Simulation summary

According to r²SCAN+rVV10, CuSnOF$_{7}$ in Pc, #7 has a volume of 12.1 A^3/atom.